| crystal | symmetry | method | onset of direct absorption at 1 per μm [eV] | calculated onset above band gap [eV] | onset of direct absorption at 10 per μm [eV] | direct absorption at 589 nm [per μm] | efficiency of an ideal solar cell 0.5 μm thick by direct absorption [%] |
|---|---|---|---|---|---|---|---|
| LiSrTiF6 | Cc | r2SCAN+U shifted to the HSE06 gap | 8.10 | 4.70 | 8.33 | 0.00 | 0.1 |
| triclinic C6H3N2SBr | P-1 | r2SCAN+rVV10 shifted to the HSE06 gap | 3.35 | 0.11 | 3.41 | 0.00 | 2.0 |
| monoclinic GeO2 | C2/m | r2SCAN shifted to the HSE06 gap | 4.91 | 0.64 | 6.16 | 0.00 | 0.0 |
| monoclinic ZnCsCl3 | C2/m | r2SCAN+rVV10 shifted to the HSE06 gap | 6.13 | 0.08 | 6.76 | 0.00 | 0.0 |
| orthorhombic PdF4 | Fdd2 | r2SCAN shifted to the HSE06 gap | 3.00 | 0.02 | 3.19 | 0.00 | 4.6 |
| KYbO2 | P63/mmc | r2SCAN shifted to the HSE06 gap | 5.14 | 0.41 | 5.19 | 0.00 | 0.0 |
| monoclinic BiCsSiO4 | P2_1/m | r2SCAN shifted to the HSE06 gap + spin-orbit coupling | 4.46 | 0.03 | 4.78 | 0.00 | 0.0 |
| triclinic V2CuO6 | P-1 | r2SCAN shifted to the HSE06 gap | 3.76 | 0.44 | 4.29 | 0.00 | 0.3 |
| triclinic C7H11N3O2S | P-1 | r2SCAN+rVV10 shifted to the HSE06 gap | 4.33 | 0.02 | 4.58 | 0.00 | 0.0 |
| trigonal TiScSbO6 | P-31c | r2SCAN shifted to the HSE06 gap | 4.61 | 0.17 | 4.78 | 0.00 | 0.0 |
| FrGeF5 | Imma | r2SCAN shifted to the HSE06 gap | 8.37 | 0.63 | 8.90 | 0.00 | 0.0 |
| hexagonal Ba(NO2)2·H2O | P6_5 | r2SCAN shifted to the HSE06 gap | 4.45 | 0.08 | 6.29 | 0.00 | 0.0 |